DFT results

ωB97X-D3(BJ) run on transition state of the gas-phase silylation Si(CH3)3(N(CH3)2) + Si2H6 → CH3N(CH3)Si(CH3)2SiH3 + SiH3CH3, singlet path finished: breaking Si–C bond length = 2.19 angstrom, order of the breaking silicon-carbon bond from Mayer analysis = 0.49, length of the Si-Si bond being cleaved = 2.59 angstrom, breaking-bond Si-Si bond order (Mayer) = 0.56, interatomic distance of the nascent Si-Si bond = 2.88 angstrom, forming Si···Si Mayer bond order = 0.36
ωB97X-D3(BJ) run on an intermediate of the gas-phase silylation Mo(CH2CHCH2)Cp(CO)2 + Si2H6 → Mo(SiH3)Cp(CO)2 + SiH3CH2CHCH2, singlet, whose only reacting bonds are the old Mo-C and the new Mo-Si, off the path finished: d(Si–C) for the bond formed by the reaction = 2.72 angstrom, Mayer bond index of the Si-C bond that the reaction creates = 0.10
B3LYP-D4/C-PCM run on third transition state in the aqueous cleavage of the Si-C bond of SiF3-CH3 (a cluster model of a low-k organosilicate) by water (helped by ethylenediamine), 3 further explicit waters, etchant at 1 mol/L, associative path; at this point: Si-C breaks and H transfer finished: d(Si–C) for the bond to the leaving group = 2.482 angstrom, magnitude of the imaginary frequency ν‡ = 1262 1/cm
B3LYP-D4/C-PCM run on second transition state in the aqueous cleavage of the Si-C bond of SiF3-CH3 (a cluster model of a low-k organosilicate) by acid hydrolysis with H3O⁺, 4 further explicit waters, etchant at 1 mol/L, associative path; at this point: Si-O forms, Si-C breaks and H transfer finished: d(Si–C) for the bond to the leaving group = 2.022 angstrom, magnitude of the imaginary frequency ν‡ = 1118 1/cm, length of the forming Si–O bond = 3.086 angstrom, entering group–reaction centre–leaving group angle = 58 degrees
B3LYP-D4/C-PCM run on transition state in the aqueous cleavage of the Si-C bond of Si(OH)3-CH2CH2SiH3 (a cluster model of SiC or SiCO) by water, 3 further explicit waters, in pure water, direct path with no adduct; at this point: Si-O forms, Si-C breaks and 4 H transfers finished: d(Si–C) for the bond to the leaving group = 2.211 angstrom, magnitude of the imaginary frequency ν‡ = 1287 1/cm, length of the forming Si–O bond = 1.759 angstrom, entering group–reaction centre–leaving group angle = 175 degrees
B3LYP-D4/C-PCM run on intermediate in the aqueous cleavage of the Si-C bond of Si(OH)3-CH3 (a cluster model of a low-k organosilicate) by water, 3 further explicit waters, in pure water, associative path; at this point: adduct finished: d(Si–C) for the bond to the leaving group = 1.888 angstrom
B3LYP-D4/C-PCM run on first transition state in the aqueous cleavage of the Si-C bond of Si(OH)F2-CH3 (a cluster model of a low-k organosilicate) by OH⁻, 3 further explicit waters, etchant at 1 mol/L, associative path; at this point: Si-O forms and 2 H transfers finished: d(Si–C) for the bond to the leaving group = 1.855 angstrom, magnitude of the imaginary frequency ν‡ = 107 1/cm, length of the forming Si–O bond = 2.160 angstrom, entering group–reaction centre–leaving group angle = 85 degrees
ωB97X-D3(BJ) run on gaseous Si(vinyl)F, name: fluoro(vinyl)silicon finished: Si–C interatomic distance (central atom to ligand) = 1.869 angstrom, R_Si–F = 1.624 angstrom, θ(C–Si–F) = 100 degrees
B3LYP-D4/C-PCM run on the first transition state in the aqueous cleavage of the Si-C bond of Si(CH2SiH3)(OH)2-CH2SiH3 (a cluster model of SiC or SiCO) by water (helped by H2PO4⁻), 3 further explicit waters, etchant at 1 mol/L, dissociative path; at this point: Si-C breaks and 2 H transfers finished: d(Si–C) for the bond to the leaving group = 1.974 angstrom, magnitude of the imaginary frequency ν‡ = 858 1/cm
ωB97X-D3(BJ) run on the transition state of the gas-phase insertion SiH(CH3)3 + SiH2 → CH3SiH2SiH(CH3)CH3, singlet path finished: breaking Si–C bond length = 2.15 angstrom, order of the breaking silicon-carbon bond from Mayer analysis = 0.57, interatomic distance of the nascent Si-Si bond = 2.41 angstrom, forming Si···Si Mayer bond order = 0.73, length of the forming Si–C bond = 2.21 angstrom, Si–C Mayer bond order (forming bond) = 0.59
ωB97X-D3(BJ) run on gaseous SiMe(NC4H8)⁻, doublet, anion of: methyl(pyrrolidino)silicon (remark: more diffuse functions might bind the anion more; the ion is at best metastable) finished: Si–C interatomic distance (central atom to ligand) = 1.951 angstrom, R_Si–N = 1.811 angstrom, θ(C–Si–N) = 97 degrees
B3LYP-D4/C-PCM run on intermediate in the aqueous oxidation of the Si-C bond of Si(OH)3-CH2SiH3 (a cluster model of SiC or SiCO) by HO2⁻, 3 further explicit waters, etchant at 1 mol/L, multistep oxidation; at this point: adduct finished: d(Si–C) for the bond to the leaving group = 1.886 angstrom
ωB97X-D3(BJ) run on gaseous SiEt(NMe2)2, name: bis(dimethylamido)(ethyl)silicon finished: Si–C interatomic distance (central atom to ligand) = 1.896 angstrom, Si–N interatomic distance (central atom to ligand) = 1.732 angstrom, minimum bond angle θ(C–Si–N) = 108 degrees, largest angle subtended at Si by C and N = 113 degrees, bond angle ∠(N–Si–N) = 106 degrees
B3LYP-D4/C-PCM run on second transition state in the aqueous cleavage of the Si-C bond of SiF3-CH3 (a cluster model of a low-k organosilicate) by HF2⁻, no further explicit waters, etchant at 1 mol/L, associative path; at this point: Si-F forms, Si-C breaks and H transfer finished: d(Si–C) for the bond to the leaving group = 2.085 angstrom, magnitude of the imaginary frequency ν‡ = 1088 1/cm, length of the forming Si–F bond = 2.240 angstrom, entering group–reaction centre–leaving group angle = 72 degrees
B3LYP-D4/C-PCM run on first transition state in the aqueous cleavage of the Si-C bond of Si(CH2SiH3)(OH)2-CH2SiH3 (a cluster model of SiC or SiCO) by HF, 3 further explicit waters, etchant at 1 mol/L, dissociative path; at this point: Si-C breaks and H transfer finished: d(Si–C) for the bond to the leaving group = 1.958 angstrom, magnitude of the imaginary frequency ν‡ = 884 1/cm
ωB97X-D3(BJ) run on transition state of the gas-phase reaction Al(CH3)3 + Si(OH)3(Si(OH)3) → Al(Si(OH)3)(CH3)2 + Si(OH)3(CH3), singlet path, step 1 of 2; second reactant: a molecular model of an oxygen vacancy, which is an Si-Si bond; surface modeled: silica (remark: another of the model's groups binds in the highest saddle, which may lie too low) finished: d(Si–C) for the bond formed by the reaction = 2.44 angstrom, Mayer bond index of the Si-C bond that the reaction creates = 0.37